Simulation summary

compound & symmetry & method & remark & mixing enthalpy with respect to Cm Cd$_{3}$Zn$_{3}$Se$_{2}$Te$_{4}$ and Cm Cd$_{3}$Zn$_{3}$O$_{2}$Te$_{4}$ [meV atom⁻¹] \\
\hline
monoclinic Zn$_{3}$Cd$_{3}$SeOTe$_{4}$ & Cm, monoclinic & MACE-MPA-0 (machine-learned potential) & doubtful: the cell and its end members may not have kept one structure & 34.84 \\